Simulation summary

Task: estimate the dielectric-dependent range-separated hybrid r2SCAN result for the S adatom on freestanding monolayer 2H-WS2 under 2% biaxial tensile strain.
Answer: most stable charge with Fermi level in mid gap 0.00 e and only stable charge 0.00 e

Task: estimate the rev-vdW-DF2//r2SCAN+rVV10 result for the reaction O-H* + TiCl4 → O-TiCl3* + HCl at a full inhibitor layer of butanethiol (bound by BuSH + OH* → C4H9S* + H2O; 2.7 per nm²) on OH-terminated amorphous TiO2 (4.1 OH nm⁻²) (1.46 nm² cell) (remark: not checked against measurements; one patch of a glass that a learned potential made).
Answer: reaction energy (from the separated reactants to the adsorbed products) -0.56 eV

Task: estimate the r2SCAN+rVV10//rev-vdW-DF2 result for the elementary step N2H4* + F* ⟶ NH2NH* + HF* on F-precovered Mo(110) at 7.1 F per nm² (1.12 nm² cell) (remark: the same calculation in rev-vdW-DF2 missed its lab check on clean surfaces' barriers; the layer rearranges into a higher form than its reference, and a lower one may exist; an adsorbed state may be short-lived).
Answer: reverse activation barrier from the separately adsorbed products 0.24 eV

Q: What does DFT-HSE06 give for the Σ25 (534)[11-2] symmetric tilt grain boundary in diamond-cubic Si (remark: not checked against measurements)?
A: The work of separation is 2.50 J/m².

Q: What does ωB97M-V//ωB97X-D3(BJ) give for the gas-phase dissociation InH3(NCMe)⁻ (in loosely held pieces) → InH2(NCMe)⁻ (as loosely held pieces) + H (NCMe: acetonitrile) (remark: not checked against measurements)?
A: The dissociation energy at 0 K is 2.17 eV.

Task: estimate the transition-state theory on PBEsol result for the isolated W adatom on Pt(111) at an A step (square microfacet) (remark: the same calculation in r2SCAN+rVV10 missed its lab check on barriers; the adatom is metastable, as it's lower once it enters or rearranges the surface; the prefactor is assumed, and may be tenfold off).
Answer: rate per path of hopping along the step's foot (25 °C) 3.9e-08 s⁻¹, rate per path of hopping along the step's foot (100 °C) 0.00041 s⁻¹, rate per path of hopping along the step's foot (250 °C) 16 s⁻¹ and rate per path of hopping along the step's foot (400 °C) 5500 s⁻¹

Task: estimate the rev-vdW-DF2//r2SCAN+rVV10 result for the removal of one surface atom as NiCl2(g) on Cl adsorbed on clean NiAl(110), coverage 4.3 nm⁻² (0.92 nm² cell) (remark: not checked against measurements; an upper bound).
Answer: removal energy (at the easiest site found, with any ligands taken from the surface) 4.26 eV

Task: estimate the HSE06 on r2SCAN geometries result for an In atom (neighbours O at 2.06, 2.12, 2.16, 2.19 and 2.20 Å; nearest metal Ga at 2.90 Å; 4.35 Å from the defect) at an O vacancy (charge +1; the missing O was bonded to 2 In and 1 Ga; nearest metals Ga at 1.8 Å, In at 2.2 Å, In at 2.6 Å, In at 3.2 Å and In at 3.4 Å) in amorphous In-Ga oxide (In:Ga = 2:1) (remark: not checked against measurements; a learned potential made the glass; it may ionize in a larger cell; this method's Ga and In couplings were 30 to 70% too small in two measured radicals; the isotropic part lacks core polarization; this form is never the stable one in HSE06).
Answer: isotropic ¹¹⁵In hyperfine coupling 128 MHz, principal ¹¹⁵In hyperfine value (smallest in size) 125 MHz, principal ¹¹⁵In hyperfine value (middle in size) 125 MHz and principal ¹¹⁵In hyperfine value (largest in size) 133 MHz

Q: What does HSE06 on r2SCAN geometries give for a Zn atom (bonded to 4 O; 2.27 Å from the defect) at an O vacancy (charge +2; the missing O was bonded to 1 In and 2 Zn; nearest metals Zn at 1.9 Å, Zn at 2.3 Å, In at 2.4 Å, Zn at 3.3 Å and In at 3.3 Å) in melt-quenched amorphous InGaZnO4 (quench rate 270 K/ps) (remark: such values missed their lab check; a learned potential made the glass)?
A: The quadrupole coupling C_Q of ⁶⁷Zn is -43.8 MHz.

Q: What does rev-vdW-DF2 give for the reaction Ru(EtCp)(dmpd)* → Ru(CH3C(CH2)CC(CH2)CH3)(EtCp)* + H* on Ru(10-11) (dmpd: 2,4-dimethylpentadienyl) (remark: this method missed its lab check)?
A: The activation barrier from the adsorbed reactant is 0.87 eV and the energy of the transition state relative to the gas-phase reactant is -0.93 eV.

Q: What does ωB97M-V//ωB97X-D3(BJ) give for the gas-phase dissociation Ir(MeCp)(CO)2 → Ir(CO)2 + MeCp (remark: not checked against measurements)?
A: The bond dissociation energy at 0 K is 3.99 eV.

Q: What does scalar-relativistic r2SCAN give for a free pair of neutral fluorine and iodine atoms (lowest electronic state found, positive if the I end is positive)?
A: The dipole moment (0.5 Å apart) is 2.76 D, the dipole moment (0.6 Å apart) is 1.26 D, the dipole moment (0.7 Å apart) is -3.71 D, the dipole moment (0.8 Å apart) is -4.44 D, the dipole moment (0.9 Å apart) is -3.59 D and the dipole moment (1 Å apart) is -3.12 D.

Task: estimate the DFT-PBEsol result for wurtzite Al0.75Sc0.25N with In on 16.7% of the cation sites (stress-free, one quasi-random Al28Sc12In8N48 cell).
Answer: static permittivity perpendicular to c (at fixed strain) 10.18 and static permittivity along c (at fixed strain) 12.90

Q: What does ωB97M-V//ωB97X-D3(BJ) give for the gas-phase dissociative electron attachment e⁻ + Al(MeCp)Me2 → AlMe2⁻ + MeCp (remark: not checked against measurements)?
A: The thermochemical threshold energy at 0 K is 2.54 eV.

Q: What does r2SCAN+rVV10 give for the reaction Si-H + H2O → Si-OH + H2 of one molecule with one Si-H bond in hydrogenated amorphous silicon carbonitride (SiCN:H) with 39% H (modelled as Si36N22C28H54) (at one 1.5 Å bond picked for a low transition state, with the attacked Si bonded to 1 H, 1 N and 2 C, and the leaving H to 1 Si) (remark: barely checked against measurements; the glass is a bond-switching model; probably about 0.2 eV too low, to judge by coupled cluster on molecules)?
A: The transition-state energy (relative to the free gas and the empty glass) is 1.18 eV and the activation barrier (from the molecule's lowest state beside the bond) is 1.65 eV.

Q: What does r2SCAN ΔSCF on r2SCAN+rVV10 geometries give for a surface Al atom (bonded to 6 Ru and 4 Al, and to Cl of the adsorbate; level with the adsorbate-free surface's top heavy atom) beside adsorbed atomic Cl on clean (110)-oriented RuAl surface (coverage 1.00 per nm²) (remark: its lab check passed, but had no case like this; its calibration, in a metal, may not carry over)?
A: The core-level Al 2p3/2 binding energy (from the Fermi level, calibrated to one measured line) is 72.29 eV.

Task: estimate the PBE0-D3(BJ)/SMD//B3LYP-D4 result for the reaction in which water breaks the Si-Cl bond of aqueous SiCl3-Cl (3 further explicit waters, in pure water, associative path) (remark: this method missed its lab check).
Answer: Gibbs energy barrier at 25 °C (largest rise from the reactants or any minimum reached first) 52.0 kJ/mol and log10 of the Eyring rate per bond in s⁻¹ (25 °C, in pure water) 3.7

Task: estimate the LAK on r2SCAN geometries result for an O atom (bonded to 2 In and 1 Zn at 1.88 to 2.15 Å) in amorphous In-Ga-Zn-O (In:Ga:Zn = 2:1:2) (defect-free, quenched sample 1) (remark: such values missed their lab check; a learned potential made the glass).
Answer: quadrupole coupling C_Q of ¹⁷O 5.18 MHz

Task: estimate the rev-vdW-DF2 result for the decomposition of chemisorbed or physisorbed Hf(NH2)Cl3 to surface-bound Hf(NH2)Cl2 and Cl on Hf/N-terminated HfN(100) (remark: this method puts whole depositions too far uphill; the program warned about an electronic state).
Answer: reaction energy (each species adsorbed separately) 0.86 eV

Q: What does a collision-limit estimate on r2SCAN-D4//PBE0-D3(BJ) give for the gas-phase reaction CoCp(CO)(CNMe) → CoCp(CNMe) + CO (CNMe: methyl isocyanide) (remark: not checked against measurements)?
A: The log10 of an upper bound on the high-pressure rate constant in s⁻¹ (200 °C) is -2.7, the log10 of an upper bound on the high-pressure rate constant in s⁻¹ (300 °C) is 1.0 and the log10 of an upper bound on the high-pressure rate constant in s⁻¹ (400 °C) is 3.5.

Q: What does DFT-r2SCAN give for an O atom (neighbours Ga at 1.86 Å (which has 4 O), Ga at 1.90 Å (4 O), In at 2.26 Å (6 O); 2.5 Å from the defect) at interstitial H (charge -1; as H on metal; nearest metals Ga at 1.7 Å, Ga at 1.7 Å, Ga at 2.8 Å, Ga at 3.1 Å and Zn at 3.3 Å) in amorphous In-Ga-Zn oxide (In:Ga:Zn = 2:1:1) (remark: such values missed their lab check; a learned potential made the glass; usually not the lowest form at this charge)?
A: The quadrupole coupling C_Q of ¹⁷O is 4.66 MHz and the field-gradient asymmetry η is 0.30.

Q: What does B2GP-PLYP-D3(BJ)//ωB97X-D3(BJ) give for dissociative ionization of gaseous MnOBr2 into MnOBr + Br⁺ + 2 e⁻ by electron impact (remark: not checked against measurements; spin-contaminated)?
A: The thermochemical threshold energy at 0 K is 13.43 eV.

Q: What does PBE0-D3(BJ)/SMD//B3LYP-D4 give for the aqueous-phase hydrolysis of the Si-Ge linkage by water in the SiH(SiH3)2-GeH3 cluster representing SiGe (3 further explicit waters, in pure water, an alternative to the lowest path found, associative path) (remark: this method missed its lab check; ωB97M-V's barriers for Ge and SiGe are far above those from measured etch rates)?
A: The Gibbs energy barrier at 25 °C (largest rise from the reactants or any minimum reached first) is 127.9 kJ/mol.

Task: estimate the RPBE//rev-vdW-DF2 result for an overlayer of CH on the N-terminated (10-11) surface of ε-TaN (1.12 nm² cell) (remark: not checked against measurements).
Answer: mean formation energy per adsorbate (10.7 per nm², against CH4(g) and H2(g)) 2.20 eV